Calculated properties

When C on Si's site with added F near the interface of SiO2 on the polar faces of 4H-SiC (0.8 Å into the 4H-SiC from interface 1, the Si face, (0001), of 4H-SiC against SiO2) is calculated with HSE06 hybrid DFT (remark: one site in one model; this method missed its lab check), the isotropic C-13 hyperfine coupling of the atom with the most spin (charge state 0) is 85.0 MHz.